{"compound": "Al4Co5Mn (110) surface", "space_group": "P4/mmm, no. 123", "method": "the study of adsorption in BEEF-vdW (on RPBE's structures)", "BEEF-vdW ensemble spread of the O* binding energy [eV]": 0.27}